{"compound": "Ca0.5Pb0.5ZrO3/Sr0.5Ca0.5SnO3 grown on Sr0.5Ca0.5SnO3(001)", "method": "a dielectric-dependent hybrid+SOC", "remark": "this method failed a lab check: barrier for electrons", "CBM of the second layer relative to the first layer [eV]": -1.452}
{"compound": "Pa-3 MgTe2(110) on F-43m GaAs(110)", "method": "r2SCAN+rVV10 with HSE06 band edges", "VBM of the film relative to the substrate [eV]": -0.32, "CBM of the film relative to the substrate [eV]": 0.11}
{"compound": "P_Si at the TiSi(101)/Si(001) interface", "system": "0.84×10¹⁴ atoms/cm²", "method": "DFT (r2SCAN)", "remark": "an idealized interface; this method failed its lab check", "E_seg (from bulk Si) [eV]": -0.91, "interface segregation energy with respect to a bulk-like site in TiSi [eV]": 0.00, "Schottky barrier height change for electrons relative to the clean interface [eV]": -0.01}
{"compound": "Pt2Ga3/InGaP2(001) metal-semiconductor junction", "method": "r2SCAN with HSE06 band edges", "remark": "this method failed its lab check", "n-type SBH [eV]": 0.91, "p-type SBH [eV]": 0.83}